DFT results

the gas-phase reaction SiH3(Me-amd) → SiH3 + Me-amd, Me-amd: N,N'-dimethylacetamidinato
functional: ωB97M(2)//PBE0-D3(BJ)
remark: not checked against measurements
bond-breaking enthalpy at 298 K: 390.6 kJ mol⁻¹

the gas-phase reaction BCl3 → BCl2 + Cl
functional: ωB97M(2)//PBE0-D3(BJ)
remark: not checked against measurements
bond-breaking enthalpy at 298 K: 497.6 kJ mol⁻¹

amorphous Al2O3 with 7.2 F per nm², ligand transfer F* + Hhfac → hfac* + HF, which hands hfac to a top Al atom (originally bonded to 2 O and 2 F), 1.11 nm² cell
functional: r²SCAN+rVV10
remark: one patch of a glass that a learned potential made; the surface is metastable, as it has a lower form
d(O–Al) of the new bond in the product: 1.82 Å

In2O3 with an amorphous structure, O atom (neighbours In at 2.13 Å (which has 6 O), In at 2.13 Å (5 O), In at 2.21 Å (6 O), In at 2.31 Å (5 O); 2.99 Å from the defect) at an O vacancy holding one H (charge +1; as H on metal; the missing O was bonded to 4 In; nearest metals In at 2.2 Å, In at 2.2 Å, In at 2.4 Å, In at 2.6 Å and In at 3.6 Å)
functional: r²SCAN ΔSCF
remark: not checked against measurements; a learned potential made the glass; includes a lasting rearrangement of the glass; without the cell's charged background, about 0.2 eV higher per unit of positive charge
oxygen 1s core-level binding energy minus its mean value in the film without defects: -0.07 eV